DFT results

Calculations on a Zn atom (bonded to 5 O; to 4 O without the defect; 2.56 Å from the defect) at interstitial H (charge -1; as a hydroxyl; nearest metals Zn at 2.3 Å, Zn at 2.4 Å, Zn at 2.5 Å, Zn at 2.6 Å and In at 2.8 Å) in amorphous indium gallium zinc oxide with an atomic ratio of In:Ga:Zn = 2:1:3 with HSE06 on r²SCAN geometries (remark: such values missed their lab check; a learned potential made the glass; metals trap two of the electrons, and in HSE06 such forms are almost never as stable as charge +1; includes a lasting rearrangement of the glass) yield a quadrupole coupling C_Q of ⁶⁷Zn of -26.3 MHz.

Calculations on the first transition state in the aqueous cleavage of the Si-O bond of Si(OSiH3)3-OSiH3 (a cluster model of SiO2) by F⁻ with NH4⁺ (3 further explicit waters, etchant at 1 mol/L, its parts already together, associative path; at this point: Si-F forms) with B3LYP-D4/C-PCM yield a Si-O distance (bond to the leaving group) of 1.688 Å, a magnitude of the imaginary frequency of 122 cm-1, a Si-F distance (forming bond) of 2.213 Å and an angle between the forming bond and the bond to the leaving group of 179 degrees.

Calculations on the second intermediate in the aqueous cleavage of the Si-O bond of SiF3-OHf(OH)3 (a cluster model of a silicate of Hf) by OH⁻ (3 further explicit waters, etchant at 1 mol/L, associative path; at this point: adduct) with B3LYP-D4/C-PCM yield a Si-O distance (bond to the leaving group) of 1.683 Å.

Calculations on an O atom (neighbours Ga at 1.84 Å (which has 4 O), Zn at 1.87 Å (3 O), Zn at 1.91 Å (4 O); 3.33 Å from the defect) at an O vacancy (charge 0; the missing O was bonded to 2 In and 1 Zn; nearest metals In at 1.9 Å, Zn at 2.3 Å, Zn at 2.6 Å, In at 2.7 Å and Zn at 3.2 Å) in amorphous indium gallium zinc oxide with an atomic ratio of In:Ga:Zn = 2:1:2 with HSE06 on r²SCAN geometries (remark: such values missed their lab check; a learned potential made the glass; it may ionize in a larger cell) yield a quadrupole coupling C_Q of ¹⁷O of 4.82 MHz and a field-gradient asymmetry η of 0.47.

Calculations on an O atom (bonded to 3 Ga; 3.66 Å from the defect) at interstitial H (charge -1; as a hydroxyl; nearest metals Ga at 2.4 Å, Ga at 2.7 Å, In at 2.8 Å, In at 3.0 Å and Ga at 3.1 Å) in amorphous indium gallium zinc oxide with an atomic ratio of In:Ga:Zn = 1:4:1 with HSE06 on r²SCAN geometries (remark: such values missed their lab check; a learned potential made the glass; metals trap two of the electrons, and in HSE06 such forms are almost never as stable as charge +1) yield a quadrupole coupling C_Q of ¹⁷O of 4.44 MHz.

Calculations on a surface O atom (bonded to H and Hf, and to Hf of the adsorbate; donating an H bond to O; 0.9 Å below the adsorbate-free surface's top heavy atom) beside the adsorbed product of the step O-H* + O-Hf(NEtMe)3* → (O)2Hf(NEtMe)2* + HNEtMe (earlier: Hf(NEtMe)4 binds at O-H and loses NEtMe as HNEtMe) on amorphous HfO2 with 6.7 OH per nm² (coverage 0.84 per nm²) with r²SCAN+rVV10 (remark: one small patch, and a learned potential made the glass; the product may have lower forms) yield a bond length O-H of 0.98 Å, a bond length O-Hf of 2.18 Å, a bond length O-Hf (to the adsorbate) of 2.09 Å and a hydrogen-bond length from H to its acceptor (donated to O) of 1.85 Å.

With DFT-HSE06, we obtain for the oxygen-selenium pair (OAs–SeAs) in zinc-blende GaAs [F4̄3m] (charge +1, spin 1/2, about Cs symmetry, nucleus: As with 4 Ga at 2.45 to 2.47 Å, 10.24 Å from the atom with the most spin) (remark: this charge is never the stable one; rough, as it's sensitive to the k-mesh) a quadrupole coupling eQVzz/h of ⁷⁵As of -9.12 MHz and a field-gradient asymmetry η of 0.25.

Calculations on the band of the symmetric B-H stretch of BH2 bonded to Ge (one mode per cell) at the reacting site after the step BH3(g) → BH2* + H* (at two bonded surface atoms (bare Ge and bare Ge)) on otherwise H-covered Ge(110) (1.4 nm² cell) with r²SCAN+rVV10 (remark: the product may have lower forms) yield a mean length of the stretching bonds of 1.192 Å and a Cartesian force constant between the bond's two atoms (along the bond) of 22.5 eV/Å².

Calculations on the removal of one surface atom as GaCl3(g) on initially unpassivated GaN(101̄0) with chlorine adsorbed to an areal density of 8.1 atoms/nm² (periodic surface cell, 0.99 nm² in area) with HSE06//r²SCAN+rVV10 (remark: not checked against measurements; a rebuilt layer, which a real surface needn't reach; an upper bound) yield a removal energy (at the easiest site found, with any ligands taken from the surface) of 2.14 eV.

With rev-vdW-DF2, we obtain for the band of the skeletal bend at CH bonded to two C and three Mo (the 5th highest in wavenumber of 5 such; one mode per cell) at the reacting site after the step Pt(MeCp)Me3 → Pt(MeCp)Me2* + Me* on uncovered (110) face of molybdenum (computational cell 1.1 nm² in area) (remark: such values missed their lab check in r2SCAN+rVV10; other bonds also changed, which the equation doesn't show; the product may have lower forms) a harmonic wavenumber of 300 cm-1.

With harmonic transition-state theory on r²SCAN+rVV10//rev-vdW-DF2, we obtain for the reaction AlHF* → AlH* + F* on Pt(111) (remark: the same calculation in rev-vdW-DF2 missed its lab check on barriers; the saddle has no imaginary mode on a rigid slab) a log10 of the forward rate constant in s⁻¹ (200 °C) of -3.7, a log10 of the forward rate constant in s⁻¹ (300 °C) of -0.9, a log10 of the forward rate constant in s⁻¹ (400 °C) of 1.0 and a log10 of the backward rate constant in s⁻¹ (300 °C, per site at unit coverages) of 11.2.

Calculations on Al(CH₃)₃* ⟶ Al(CH₃)₂* + CH₃* on Al/Co-terminated CoAl(110) with a prior CH₃ areal density of 6.6 per nm² (slab area 0.91 × 10⁻¹⁴ cm² per cell) with harmonic transition-state theory on RPBE//rev-vdW-DF2 (remark: the layer rearranges into a higher form than its reference, and a lower one may exist; only an estimate, as no saddle converged; DFT didn't follow the whole path) yield a log10 of the reaction probability per collision from the gas (300 °C, if the layer doesn't block it) of -35.7.

With RPBE//rev-vdW-DF2, we obtain for AlH(CH₃)₂_ad on the Al₃Sc(111) facet terminated by both Al and Sc and already bearing N(CH₃)₂ at a surface density of 4.3 nm⁻² (slab area 1.16 × 10⁻¹⁴ cm² per cell) (remark: the same calculation in rev-vdW-DF2 missed its lab check on clean surfaces) an adsorption energy (negative if bound) of -0.41 eV.

With DFT-r2SCAN, we obtain for an In atom (bonded to 5 O; 3.95 Å from the defect) at interstitial H (charge -1; as H on metal; nearest metals Zn at 1.7 Å, In at 2.1 Å, In at 3.0 Å, Zn at 3.3 Å and In at 3.9 Å) in amorphous In-Zn oxide (In:Zn = 2:1) (remark: not checked against measurements; a learned potential made the glass; usually not the lowest form at this charge; without the cell's charged background, about 0.2 eV higher per unit of positive charge; with the core hole its sign may differ) an initial-state In 1s binding-energy shift (relative to its element's mean in the defect-free film) of 0.24 eV and an initial-state In 1s binding-energy shift (relative to the same atom without the defect) of -0.07 eV.

Calculations on an ordered monolayer of the thiol C6H5F9S (R-SH → RS* + ½ H2, R = 1H,1H,2H,2H-perfluorohexyl) on uncoated RuAl(110) substrate (Γ = 3.19 molecules nm⁻², 2/cell) with BEEF-vdW on rev-vdW-DF2 geometries (remark: this kind of calculation missed its lab check; r2SCAN+rVV10's magnetism here may be an artefact; such changes were mostly too negative) yield a change in work function on coating of 0.36 eV.

Calculations on bond scission in SiH₃SiH* to give SiH₃* and SiH* on ZrSi₂(021) with Si termination (axis convention c < a < b) with r²SCAN+rVV10//rev-vdW-DF2 (remark: not checked against measurements; a bond is so stretched that an adsorbate may be little more than its pieces) yield a reaction energy (each species adsorbed separately) of -0.87 eV.

Calculations on an In atom (bonded to 5 O; 3.44 Å from the defect) at interstitial H (charge -1; as a hydroxyl; nearest metals Ga at 2.4 Å, In at 2.7 Å, In at 2.8 Å, Ga at 3.0 Å and Ga at 3.1 Å) in amorphous In-Ga oxide (In:Ga = 1:1) with LAK on r²SCAN geometries (remark: such values missed their lab check, which had only other elements; a learned potential made the glass; it may ionize in a larger cell; metals trap two of the electrons, and in HSE06 such forms are almost never as stable as charge +1) yield a quadrupole coupling C_Q of ¹¹⁵In of 169 MHz.

Calculations on AlP [F-43m] (in shear on (111) along [-1-12], other stresses relaxed) with DFT-PBEsol (remark: not checked against measurements; in r2SCAN an instability sets in before the peak) yield an engineering shear strain at the peak stress of 29.6 %.

With harmonic transition-state theory on r²SCAN+rVV10//rev-vdW-DF2, we obtain for the reaction NH* → H* + N* on Al/Ni-terminated NiAl(110) precovered with 7.5 Al(CH3) per nm² (slab area 0.94 × 10⁻¹⁴ cm² per cell) (remark: the same calculation in rev-vdW-DF2 missed its lab check on clean surfaces' barriers; the barrier may be too high, as the path starts above the reactants' lowest state; the surface itself rearranges; the layer rearranges into a higher form than its reference, and a lower one may exist) a log10 of the backward rate constant in s⁻¹ (300 °C, per site at unit coverages) of -6.8.

With rev-vdW-DF2//r²SCAN+rVV10, we obtain for the etch step F2(g) → F (on a further H) + F (on a further Si), with the surface's N-Si and Si-N and N-H and Si-N parted, which frees HF, with the surface's N-Si, N-Si and N-N formed (the first reaction of F2 near the Si-N back bond (to *NH) of (*N)2(*NH)SiF) on a-Si₃N₄ (4.3 F nm⁻², 4.3 NH nm⁻²) (at a site with one Si that starts bonded to F at 1.59, N at 1.69, N at 1.80 and N at 1.84 Å, 1.16 nm² cell) (remark: not checked against measurements; its edge-sharing tetrahedra may be unusually reactive; one patch of a glass that a learned potential made; one site of one small amorphous model; other bonds change too; the surface is metastable, as it has a lower form) a reaction energy (from the separated reactants to the product) of -3.64 eV.

With r²SCAN+rVV10, we obtain for a shorted capacitor of wurtzite Al0.86Sc0.14N (0001) between Mo-ended MoN(0001) electrodes (8 cation planes thick, ordered alloy with zigzag chains of the rarer cation, NiAs-type MoN strained to fit the film, abrupt single-domain model) (remark: not checked against measurements) an out-of-plane electric field in the film (negative if it opposes the polarization) of 3.4 MV/cm.

With HSE06 on r²SCAN geometries, we obtain for antimony-doped GeO₂ in the rutile (P42/mnm) structure (Sb on 4.17% of Ge sites, 1.5×10²¹ Sb atoms per cm³) (non-SOC calculation, ordered array of neutral impurities, host at its undoped r2SCAN lattice constants) (remark: this method missed its lab check) an optical effective mass of the electrons of 0.444 m_e and a unscreened plasma energy of 2.15 eV.

Calculations on the homogeneous gas-phase protolytic reaction between TiH₂Br₂ and H₂ producing TiH₃Br and HBr with collision-limit rate theory on PW6B95-D3(BJ)//ωB97X-D3(BJ) (remark: the same calculation in ωB97M-V missed its lab check on rates; no saddle was found, and the real rate may be far lower) yield a log10 of an upper bound on the rate constant in cm³ molecule⁻¹ s⁻¹ (100 °C, high-pressure limit) of -36.4, a log10 of an upper bound on the rate constant in cm³ molecule⁻¹ s⁻¹ (200 °C, high-pressure limit) of -30.4, a log10 of an upper bound on the rate constant in cm³ molecule⁻¹ s⁻¹ (300 °C, high-pressure limit) of -26.5 and a log10 of an upper bound on the rate constant in cm³ molecule⁻¹ s⁻¹ (400 °C, high-pressure limit) of -23.8.

Calculations on θ-CuAl₂(101) (Al/Cu termination) with a CHC adlayer (slab area 1.41 × 10⁻¹⁴ cm² per cell) with rev-vdW-DF2 (remark: the surface itself rearranges) yield a work function (5.7 per nm²) of 4.05 eV, a mean Bader charge per adsorbate (5.7 per nm²) of -2.55 e, a work function (8.5 per nm²) of 3.54 eV, a mean Bader charge per adsorbate (8.5 per nm²) of -1.85 e, a work function (12.8 per nm²) of 3.81 eV and a mean Bader charge per adsorbate (12.8 per nm²) of -1.37 e.